Simulation summary

Compound	Symmetry	Case	Functional	Binding energy of a single interstitial Cu atom [eV]	Volume change on inserting one Cu atom [Å^3]	Difference in total cell magnetic moment (with minus without one interstitial Cu atom) [Bohr magnetons]
Fe2CoSn3	Cmmm	interstitial Cu	DFT (r2SCAN)	-0.74	1.0	-0.15
Hf2Se	P63/mmc	interstitial Cu	DFT (r2SCAN)	-2.10	18.0	0.00